First-principles data

clean (0001) surface of ruthenium, H2O adsorbed on a full inhibitor layer of methanesulfonic acid (bound by MeSO3H → CH3SO3* + ½ H2; 5.7 per nm²), 1.57 nm² surface unit cell, gas-phase pressure of 10 Pa | transition-state theory on r2SCAN+rVV10 (remark: this method missed its lab check on layers' densities and losses; the reference surface relaxed to a lower form) | log10 of the equilibrium site occupancy (fraction of sites) by the intact molecule at 250 °C, neglecting reactions: -6.0
clean (110) surface of molybdenum, MoCl5 adsorbed on a full inhibitor layer of benzenethiol (bound by PhSH → C6H5S* + ½ H2; 2.0 per nm²), less one molecule per cell,, 1.54 nm² surface unit cell, gas-phase pressure of 10 Pa | transition-state theory on rev-vdW-DF2//r2SCAN+rVV10 (remark: not checked against measurements; its electronic state is in doubt; with estimated vibrations) | log10 of the equilibrium site occupancy (fraction of sites) by the intact molecule at 400 °C, neglecting reactions: 0.0
clean (111) surface of copper, tetrakis(dimethylamido)hafnium adsorbed on a full inhibitor layer of butyltrihydroxysilane (bound by Si(nBu)(OH)3 → SiC4H11O3* + ½ H2; 5.4 per nm²), less one molecule per cell,, 1.48 nm² surface unit cell, gas-phase pressure of 10 Pa | transition-state theory on optB88-vdW//r2SCAN+rVV10 (remark: not checked against measurements; the reference layer relaxed to a lower form; with estimated vibrations) | log10 of the equilibrium site occupancy (fraction of sites) by the intact molecule at 250 °C, neglecting reactions: -8.3
amorphous HfO2 with 6.7 OH/nm², tetrakis(dimethylamido)hafnium adsorbed on a full inhibitor layer of dichlorodimethylsilane (bound by SiMe2Cl2 + H* → SiC2H6Cl* + HCl; 3.3 per nm²), less one molecule per cell,, 1.19 nm² surface unit cell, gas-phase pressure of 10 Pa | transition-state theory on rev-vdW-DF2//r2SCAN+rVV10 (remark: not checked against measurements; one patch of a glass that a learned potential made; with estimated vibrations) | log10 of the equilibrium site occupancy (fraction of sites) by the intact molecule at 250 °C, neglecting reactions: -10.3
W(110) surface covered by half a monolayer of oxygen on triply coordinated sites in a (2×1) pattern, MoO2Cl2 adsorbed, 1.13 nm² surface unit cell, gas-phase pressure of 10 Pa | transition-state theory on r2SCAN+rVV10 (remark: not checked against measurements; a bond of the adsorbed molecule is much longer than in the gas) | log10 of the equilibrium site occupancy (fraction of sites) by the intact molecule at 250 °C, neglecting reactions: 0.0
amorphous SiO2 with 4.1 OH/nm², HfCl4 adsorbed on a full inhibitor layer of phenol (bound by phenol + OH* → C6H5O* + H2O; 4.1 per nm²), 1.45 nm² surface unit cell, gas-phase pressure of 10 Pa | transition-state theory on r2SCAN+rVV10 (remark: not checked against measurements; one patch of a glass that a learned potential made; the slab has a lower form; with estimated vibrations) | log10 of the equilibrium site occupancy (fraction of sites) by the intact molecule at 250 °C, neglecting reactions: -8.2
hydroxylated monoclinic ZrO2(-111) facet bearing 4.5 bridging OH groups per square nanometer, MoCl5 adsorbed on a full inhibitor layer of trimethoxy(propyl)silane (bound by Si(nPr)(OMe)3 + H* → SiC5H13O2* + CH4O; 2.3 per nm²), less one molecule per cell,, 1.33 nm² surface unit cell, gas-phase pressure of 10 Pa | transition-state theory on rev-vdW-DF2//r2SCAN+rVV10 (remark: not checked against measurements; with estimated vibrations) | log10 of the equilibrium site occupancy (fraction of sites) by the intact molecule at 400 °C, neglecting reactions: -5.1
wurtzite CoO(0001) with 5.7 bridging OH per nm² (a model of cobalt's native oxide), carrying the product of Ru(tmm)(CO)3 → C7H5O3Ru* + H* (by C-H scission, and then H2O leaves to the gas, taking the surface's OH with it), H2 adsorbed, 1.40 nm² surface unit cell, gas-phase pressure of 10 Pa | transition-state theory on r2SCAN+rVV10 (remark: not checked against measurements; the precursor's own reaction is doubtful) | log10 of the equilibrium site occupancy (fraction of sites) by the intact molecule at 250 °C, neglecting reactions: -5.9
amorphous MoO3 with 4.1 OH per nm² (a model of molybdenum's native oxide), tricarbonyl(trimethylenemethane)ruthenium adsorbed on a full inhibitor layer of aniline (bound by aniline + OH* → C6H6N* + H2O; 2.7 per nm²), less one molecule per cell,, 1.46 nm² cell, gas at 10 Pa | transition-state theory on HSE06-D3(BJ)//r2SCAN+rVV10 (remark: not checked against measurements; one patch of a glass that a learned potential made; with estimated vibrations) | log10 of the equilibrium site occupancy (fraction of sites) by the intact molecule at 250 °C, neglecting reactions: -3.9
amorphous Si3N4 with 4.3 NH2 and 4.3 NH per nm², H2O adsorbed on a full inhibitor layer of octylphosphonic acid (bound by OctPO3H2 + NH2* → PC8H18O3* + NH3; 4.3 per nm²), 1.16 nm² cell, gas at 10 Pa | transition-state theory on r2SCAN+rVV10 (remark: this method missed its lab check on layers' densities and losses; one patch of a glass that a learned potential made; the slab has a lower form) | log10 of the equilibrium site occupancy (fraction of sites) by the intact molecule at 250 °C, neglecting reactions: -10.4
Si(100)-(2×1) with one Si–NH2 and one Si–H per dimer and all Si–NH2 sites along the same edge of the row, RuO4 adsorbed, 1.18 nm² surface unit cell, gas-phase pressure of 10 Pa | transition-state theory on r2SCAN+rVV10 (remark: not checked against measurements; a lower, reacted state exists; an electron probably moves on adsorption) | log10 of the equilibrium site occupancy (fraction of sites) by the intact molecule at 250 °C, neglecting reactions: -4.6
pristine TiN(100), MoO2Cl2 adsorbed on a full inhibitor layer of 1,2-ethanedithiol (bound by ethanedithiol → C2H5S2* + ½ H2; 3.4 per nm²), less one molecule per cell,, 1.78 nm² surface unit cell, gas-phase pressure of 10 Pa | transition-state theory on rev-vdW-DF2//r2SCAN+rVV10 (remark: not checked against measurements; the reference layer relaxed to a lower form; with estimated vibrations) | log10 of the equilibrium site occupancy (fraction of sites) by the intact molecule at 400 °C, neglecting reactions: 0.0
amorphous Al2O3 with 7.2 OH per nm², MoO2Cl2 adsorbed on a full inhibitor layer of (dimethylamino)dimethyl(3,3,3-trifluoropropyl)silane (bound by SiMe2(C2H4CF3)(NMe2) + H* → SiC5H10F3* + C2H7N; 1.8 per nm²), less one molecule per cell,, 1.11 nm² cell, gas at 10 Pa | transition-state theory on ωB97M-V//r2SCAN+rVV10 (remark: not checked against measurements; one patch of a glass that a learned potential made; the slab has a lower form; with estimated vibrations) | log10 of the equilibrium site occupancy (fraction of sites) by the intact molecule at 400 °C, neglecting reactions: -2.8
hydroxylated rutile SnO2(110), with 4.7 terminal OH and 4.7 bridging OH per nm², RuO4 adsorbed, 1.29 nm² cell, gas at 10 Pa | transition-state theory on rev-vdW-DF2//r2SCAN+rVV10 (remark: not checked against measurements; sensitive to the slab's thickness) | log10 of the equilibrium site occupancy (fraction of sites) by the intact molecule at 250 °C, neglecting reactions: -8.8